Simulation summary

| compound | functional | result |
|---|---|---|
| Ir (001) on top of ZrO2 (110) (polar orthorhombic hafnia type) | r2SCAN+rVV10 with HSE06 band edges | n-type Schottky barrier height 2.62 eV |
| trigonal CaI2 (0001)/rhombohedral Bi2GeTe4 (0001) stack | r2SCAN+rVV10 with HSE06 band edges | valence-band edge of the film above that of the substrate -1.67 eV; conduction-band edge of the film above that of the substrate 2.27 eV |